Calculated properties

| compound | system | theory | remark | enthalpy of reaction at 298 K [kJ/mol] |
|---|---|---|---|---|
| the gas-phase reaction Hf(CH3)2Cp2 + Si(OH)(OSiH3)3 → Hf(CH3)Cp2(OH) + Si(CH3)(OSiH3)3 | second reactant: a molecular model of a lone silanol; surface modeled: silica | PBE0-D3(BJ)//ωB97X-D3(BJ) | not checked against measurements | -54.0 |